Crystal; Space group; Case; Method; Result
SnReS4; No. 187; -; PBE+D3(BJ); "lattice parameter a 3.414 Å; lattice constant c 11.67 Å"
AgTa2Sb3; No. 115; Pt atom occupying an Ag lattice site, substituted fraction x = 1/4; PBEsol; substitution energy -1.13 eV
Mo3ReS8; No. 25; neutral S-site vacancy (site 1 of 4), 24-atom host supercell; PBE+D3(BJ); "mean outward displacement of first-shell atoms from the defect site -0.019 Å; greatest distance moved by any host atom 0.039 Å"
AlInI6O18; No. 143; -; PBE; volume 16.1 Å3/atom